DFT results

Compound; Space group; System; Theory; Typical distance from V to the nearest V [Å]; Typical distance from V to the nearest Ir [Å]; Typical distance from Ir to the nearest Ir [Å]
Ir; Fm-3m; randomly placed V atoms on Ir sites, 2.9 per 100 lattice sites; DFT (PBEsol); 4.49; 2.65; 2.69